crystal & system & method & remark & activation barrier (from the adsorbed state) [eV] & transition-state energy (relative to the separated reactants) [eV] & reverse barrier (from the adsorbed products) [eV] & overall barrier (largest rise from any state to a later one, desorption included) [eV] \\
\hline
hydrogen-terminated germanium (110) with one Ge-H bond per top-layer atom & etch step (*Ge)(*GeH)2Ge• + SF4(g) → (*Ge)(*GeH)2GeF + SF3(g) (the dangling bond taking F from SF4), 1.36 nm² surface cell & RPBE//r2SCAN+rVV10 & r2SCAN+rVV10 missed its lab check on barriers; semilocal DFT tends to lower or remove radicals' barriers & 0.53 & 0.70 & 1.44 & 0.70 \\